## SnBiSe2 (P21/m)
DFT-PBEsol results
average Bi-site bond length (8 nearest neighbors): 3.149 angstrom